Calculated properties

crystal	case	functional	remark	result
fluorinated monoclinic HfO2(-111), with 18.3 F per nm²	reaction Hf* + F* + CH3OH(g) → Hf(OCH3)* + HF(g) at a top Hf atom (originally bonded to already come out onto the surface, 6.3 Å from its site, and has 6 F), in a rebuilt form of the surface, 1.31 nm² cell	rev-vdW-DF2//r2SCAN+rVV10	not checked against measurements; includes a rearrangement of the surface; the surface has many rebuilt forms, and lower ones may exist; the surface is metastable, as it has a lower form	ligand uptake energy (negative = exothermic) 0.25 eV
cleavage of the Si–H bond in SiH(SiH3)2-H (Si cluster model) by aqueous OH⁻	3 further explicit waters, etchant at 1 mol/L, associative path	B3LYP-D4/C-PCM	this method missed its lab check	ΔG at 25 °C from the lower to the upper of the two points defining the ωB97M-V barrier 90.2 kJ/mol